isolated Ni⁰–Ga⁰ atom pair, most stable electronic state found, E = 0 for the dissociated atoms | scalar-relativistic LDA (remark: not checked against measurements) | two-body interaction energy at 0.6 Å separation 729.7 eV | two-body interaction energy at 0.7 Å separation 429.2 eV | two-body interaction energy at 0.8 Å separation 255.0 eV | two-body interaction energy at 0.9 Å separation 152.5 eV | two-body interaction energy at 1 Å separation 91.86 eV | two-body interaction energy at 1.1 Å separation 54.26 eV
Si–O scission in Si(OH)3-OH by HF(aq), associative pathway, 2 additional explicit waters, etchant concentration 1 mol/L | PBE0-D3(BJ)/SMD//B3LYP-D4 (remark: this method missed its lab check) | complexation free energy at 25 °C (reactant complex minus separated reactants) 19.8 kJ/mol | free energy of TS1 with respect to the isolated reactants at 25 °C (Si–F formation with 2 H transfers) 66.6 kJ/mol | free energy of intermediate 1 (adduct) at 25 °C with respect to the separated reactants 51.8 kJ/mol | free energy of intermediate 2 (an adduct) with respect to the isolated reactants at 25 °C 25.9 kJ/mol | TS3 free energy vs. free reactants (Si-O bond rupture, 25 °C) 28.6 kJ/mol | ΔG of the product complex vs. separated reactants (25 °C) -4.3 kJ/mol
rhombohedral perovskite LaAlO3, H_i defect, charge state -1 | r2SCAN (remark: such values missed their lab check) | average change in oxygen 1s binding energy from its perfect-crystal value for 4 atoms 2.1 Å from the defect center (initial-state approximation) -0.23 eV | average change in oxygen 1s binding energy from its perfect-crystal value for 2 atoms 3.2 Å from the defect center (initial-state approximation) -0.14 eV | average change in oxygen 1s binding energy from its perfect-crystal value for 3 atoms 3.3 Å from the defect center (initial-state approximation) -0.11 eV
Ni (Fm-3m, no. 225), N_i defect, ferromagnetic, NH3 and H2 partial pressures of 1 bar each, assuming no compound formation | RPBE (remark: this method missed its lab check on heats of solution) | common logarithm of the equilibrium N-to-host atom ratio in solid solution at 100 °C -20.8 | common logarithm of the equilibrium N-to-host atom ratio in solid solution at 400 °C -11.0 | common logarithm of the equilibrium N-to-host atom ratio in solid solution at 800 °C -6.3
an isolated pair of neutral Fe and Re atoms, lowest electronic state found, head-on collision, by centre-of-mass energy | scalar-relativistic r²SCAN (remark: not checked against measurements) | minimum internuclear distance at a collision energy of 300 eV 0.844 Å | minimum internuclear distance at a collision energy of 1000 eV 0.640 Å | minimum internuclear distance at a collision energy of 3000 eV 0.4648 Å
diamond cubic Si (Fd-3m, no. 227), Al_Si–Al_Si complex, charge -1, spin 1/2, about D3d symmetry, nucleus: Si with 4 Si at 2.35 to 2.36 Å, 7.59 Å from the atom with the most spin, mean of 6 alike | HSE06 (remark: the isotropic part lacks core polarization) | smallest-magnitude principal value of the ²⁹Si hyperfine tensor -1.71 MHz | middle principal silicon-29 HFC value by magnitude -1.78 MHz | largest-magnitude principal value of the ²⁹Si hyperfine tensor -4.16 MHz
clean Cu(110) surface, etch step HF(g) → F (on 2 Cu) + H (on 3 Cu) (HF breaking its H-F bond), surface unit cell of 1.08 nm² | r²SCAN+rVV10 (remark: not checked against measurements) | ΔE_ads before reaction (negative if bound) -0.35 eV | energy change from the separated reactants to the product -1.02 eV
low-density a-InGaZnO4 model with ρ = 5.53 g·cm⁻³, Ga atom (bonded to 4 O; 3.49 Å from the defect) at an O vacancy holding one H (charge +1; as H on metal; the missing O was bonded to 1 Ga and 2 Zn; nearest metals Zn at 2.1 Å, Ga at 2.2 Å, Zn at 2.5 Å, Zn at 3.3 Å and Ga at 3.8 Å) | r2SCAN (remark: not checked against measurements; a learned potential made the glass; includes a lasting rearrangement of the glass; without the cell's charged background, about 0.2 eV higher per unit of positive charge; with the core hole its sign may differ) | initial-state Ga 1s core-level binding energy shift relative to the Ga average in the defect-free film 0.20 eV | initial-state gallium 1s core-electron binding energy minus that of the same atom without the defect 0.26 eV
C2H3N3 binding to [Ni(H2O)6]²⁺ in water (giving [Ni(C2H3N3)(H2O)5]²⁺ + H2O), ligand, in any protonation state: 1,2,3-triazole | PBE0-D3(BJ)/SMD//B3LYP-D4 with 12 explicit outer waters (remark: the same calculation in ωB97M-V/SMD missed its lab check; the method's mean absolute error on like measurements is 2.2 log units) | common logarithm of the equilibrium binding constant at 25 °C 1.9
Ir (Fm-3m, no. 225), stretched along [100], otherwise unconstrained | r2SCAN | strain energy at 1% tensile strain 2.2 meV per atom | strain energy at 2.5% tensile strain 13.3 meV per atom | strain energy at 5% tensile strain 51.5 meV per atom | strain energy at 7.5% tensile strain 110.5 meV per atom | strain energy at 10% tensile strain 186.5 meV per atom
an extra Sc atom in amorphous Al2O3, charge +3, mean over cells | DD-PBE0 on r²SCAN geometries (remark: not checked against measurements; a learned potential made the glass; a lower path may be missing) | energy barrier to migrate 10 Å from the most stable site 4.05 eV
hydrogenated amorphous silicon carbonitride (a-SiCN:H, 21 at.% H, Si46N32C26H28 cell), one Ne atom, transition state of the bottleneck hop in one glass model, through a ring of 9 Si, 4 C and 5 N, centred 1.45 Å from the closest atom of the undistorted host, tightest contact 1.82 Å from guest Ne to host H | r²SCAN+rVV10 (remark: the glass is a bond-switching model) | highest harmonic frequency of the guest (host atoms fixed) 330 cm-1 | 2nd highest harmonic normal-mode frequency of the gas species with the glass network fixed 190 cm-1
splitting of ZrCl(g) into atomic zirconium and atomic chlorine | CCSD(T)//ωB97X-D3(BJ) (remark: not checked against measurements; a ground state's spin is unsure; an atom's spin-orbit lowering may be too small) | bond dissociation energy (BDE) at 0 K 4.48 eV
elementary step TiCl* → Ti* + Cl* on the Al-terminated (110) surface of γ-phase TiAl | r²SCAN+rVV10//rev-vdW-DF2 (remark: the same calculation in rev-vdW-DF2 missed its lab check; the energy of spin polarization is rev-vdW-DF2's; the slab's lower magnetic state isn't used) | barrier height from the adsorbed reactant to the transition state 1.10 eV
gas-phase dissociation BMe2Br → BMeBr + CH3 | B2GP-PLYP-D3(BJ)//ωB97X-D3(BJ) (remark: not checked against measurements) | bond dissociation energy (BDE) at 0 K 4.38 eV
octafluorocyclobutane adsorbed on Ge(100)-(2×1), with one Cl on each dimer atom, molecular adsorption, coverage 0.78 nm⁻² | r²SCAN+rVV10 (remark: not checked against measurements) | adsorption energy (negative if bound) -0.25 eV
the reaction Co(CO)2(NO)* → Co(CO)(NO)* + CO* on Co(0001) | harmonic transition-state theory on optB88-vdW//rev-vdW-DF2 (remark: the same calculation in rev-vdW-DF2 missed its lab check on barriers) | lg(k_fwd/s⁻¹) at 200 °C 8.2 | lg(k_fwd/s⁻¹) at 300 °C 8.7 | lg(k_fwd/s⁻¹) at 400 °C 9.1
Er-doped polar orthorhombic Hf0.5Zr0.5O2 (Pca2₁) with Er on 6.25% of cation sites and charge-compensating vacancies on 1.56% of O sites, (111) thin film under +2% biaxial strain, one quasirandom Hf15Zr15Er2O63 supercell | LDA (remark: not checked against measurements) | direction-averaged clamped-strain static permittivity 25.9 | through-thickness static dielectric constant at fixed strain 24.9 | average ion-clamped dielectric constant ε_∞ 5.24 | low-frequency dielectric constant along [100], the long axis, at constant strain 21.4 | clamped static relative permittivity along b 27.2 | static dielectric tensor component ε_33 at fixed strain, with 3 along the polar axis c 29.0
HfO2 (Pca2_1, no. 29), Mg_Hf defect, Δμ_i = 0 for all elements, relative to the elemental phases | HSE06 (remark: a hybrid suits this metal reservoir poorly; not checked against measurements) | defect formation energy with E_F halfway between the VBM and CBM 4.04 eV | stable charge state q at midgap E_F -2 e | formation energy (charge +1, Fermi level at VBM) 6.61 eV | formation energy (charge 0, Fermi level at VBM) 7.34 eV | formation energy (charge -2, Fermi level at VBM) 10.12 eV
TiN(100) (bare) versus OH-terminated a-SiO2 at 4.1 per nm², initial uptake of WF6 after the inhibitor acetylacetone (enol) (100 Pa; a full layer wherever it stays), P_prec = 10 Pa | transition-state theory on r²SCAN+rVV10 (no better than guessing on published processes) (remark: this method missed its lab check on sticking probabilities; first steps on ideal surfaces, not a film's selectivity; one patch of a glass that a learned potential made; the slab has a lower form; this approach missed its lab check on selectivity; uptake on TiN(100) may be too high) | log₁₀ of the uptake-rate ratio of TiN(100) to SiO2 at 250 °C -7.6
gaseous TaMeCl, name: chloro(methyl)tantalum | binary-encounter-Bethe (BEB) theory on Hartree-Fock orbitals with an ωB97M-V threshold (remark: not checked against measurements; Hartree-Fock's electronic state may differ from DFT's; a ground state's spin is unsure) | total ionization cross section at an incident electron energy of 50 eV 11.4 Å² | total ionization cross section at an incident electron energy of 70 eV 11.7 Å² | total ionization cross section at an incident electron energy of 100 eV 11.1 Å² | total ionization cross section at an incident electron energy of 200 eV 8.58 Å² | total ionization cross section at an incident electron energy of 500 eV 4.93 Å² | total ionization cross section at an incident electron energy of 1000 eV 2.96 Å²
isolated Na⁰–Pb⁰ atom pair, most stable electronic state found, E = 0 for the dissociated atoms | scalar-relativistic CCSD(T) (remark: not checked against measurements; lacks spin-orbit coupling, which matters here) | two-body interaction energy at 2.6 Å separation -0.896 eV
graphite (0001) substrate, one impact of a neutral 5 eV Ar atom, 45° off-normal incidence, aimed along a line 1.47 Å from one top-layer C atom and 0.92 Å from another, substrate temperature 0 K, depths relative to the highest substrate atom, negative above it | r²SCAN molecular dynamics (remark: the total energy wasn't well conserved; one trajectory, not a mean) | kinetic energy of the projectile at t = 1.3 fs 5.03 eV | kinetic energy of the projectile at t = 15.6 fs 4.95 eV | kinetic energy of the projectile at t = 28.6 fs 4.51 eV | kinetic energy of the projectile at t = 44.2 fs 3.04 eV | kinetic energy of the projectile at t = 49.4 fs 2.57 eV | kinetic energy of the projectile at t = 62.4 fs 2.26 eV
Si DB backed by three O atoms near the Si(110)/SiO2 interface, 4.3 Å into the amorphous SiO2 from interface 2, total charge 0, reaction: Si• + H2 → Si-H + H | LC-ωPBE (remark: one path at one site in one model; the reactants have a lower arrangement; the products have a lower arrangement; the same calculation in HSE06 missed its lab check) | reaction energy 0.10 eV